## LaOI (lanthanum oxyiodide) (P4/nmm, #129), at 600 K
r²SCAN+rVV10 results
median speed (heat carriers along the best direction): 1.8 km/s
median lifetime (heat carriers along the best direction): 6.9 ps

## Hf₂Pd₂AlBi (I4̄2d, #122)
HSE06 + SOC results
undoped Seebeck coefficient with scattering by density of states (300 K): -859 μV/K
undoped Seebeck coefficient with scattering by density of states (600 K): -418 μV/K
undoped Seebeck coefficient with scattering by density of states (900 K): -277 μV/K

## MgCoFe4O8 (R3m)
r²SCAN+U and HSE06 results
electronic permittivity: 4.96
ionic permittivity: 9.48
refractive index: 2.23
birefringence: 0.070
reflectance below the gap: 0.145
electronic polarisability: 20.2 Å³ per formula unit

## SrTaAsO₆ (P312, #149), at 600 K
r2SCAN meta-GGA results
frequency below which heat is carried (50%): 58 cm-1
frequency below which heat is carried (90%): 155 cm-1